Crystal  Symmetry  Method  Gap slope with pressure [meV/GPa]  Computed gap slope with log volume [eV]  Computed least direct gap slope with log volume [eV]  Log moment slope with log volume  Hydrostatic bulk modulus [GPa]
Cu9O20P4H2  P-1  r²SCAN  6.1  -0.61  -0.77  -0.02  98.9